- Bi1 S1 Sc3 Se2 Te3, free-standing 2D crystal: GGA-PBE energy of mixing from BiSc3Se2Te4 and BiSc3Se2S4 as such sheets -15.88 meV/atom